Calculated properties

o-hafnium(IV) oxide (space group Pca21, No. 29), interstitial Ta (Ta_i); HSE; distance from the Ta atom to its nearest neighbour, O (charge +5) 1.90 Å; distance from the Ta atom to its nearest neighbour, O (charge +4) 1.92 Å; distance from the Ta atom to its nearest neighbour, O (charge +3) 1.97 Å; distance from the Ta atom to its nearest neighbour, O (charge +2) 2.03 Å; distance from the Ta atom to its nearest neighbour, O (charge +1) 2.09 Å; distance from the Ta atom to its nearest neighbour, O (charge -1) 2.13 Å
tetragonal lead(II) titanate, interstitial Ta (Ta_i); DD-RSH-CAM (remark: this charge state isn't settled); distance from the Ta atom to its nearest neighbour, O (charge 0) 1.92 Å; distance from the Ta atom to its nearest neighbour, O (charge -1) 1.95 Å
Pb2ZrTiO6 (space group R3m), Ta on Zr's site; DD-RSH-CAM (remark: this charge state isn't settled); distance from the Ta atom to its nearest neighbour, O (charge +1) 1.88 Å; displacement of the Ta atom from the lattice site (charge +1) 0.05 Å; distance from the Ta atom to its nearest neighbour, O (charge 0) 1.86 Å; displacement of the Ta atom from the lattice site (charge 0) 0.05 Å
sapphire (aluminum(III) oxide), Ta-on-Al substitution (TaAl); HSE; distance from the Ta atom to its nearest neighbour, O (charge -1) 2.10 Å; displacement of the Ta atom from the lattice site (charge -1) 0.02 Å; distance from the Ta atom to its nearest neighbour, O (charge -2) 2.09 Å; displacement of the Ta atom from the lattice site (charge -2) 0.18 Å